Computed values

compound, system, method, distance from In to Si (the 4 nearest Si) [Å], stretching force constant between In and Si (the 4 nearest Si) [eV/Å²]
3C-carborundum, "indium substituting for carbon (In_{C}), charge +2, 3 unpaired electrons", DFT (r2SCAN), 2.35, 12.3